First-principles data

Task: estimate the HSE06 result for interstitial Ga near the interface of amorphous Al2O3 on amorphous InGaZn4O7 (6.7 Å into the amorphous InGaZn4O7 from interface 2, bonded to 5 O at charge +3) (remark: one site in one model; shallow levels aren't counted; includes a wider rearrangement of the stack; the defect moves or rebonds away from this site).
Answer: stable charge state across the a-InGaZn₄O₇ band gap 3 e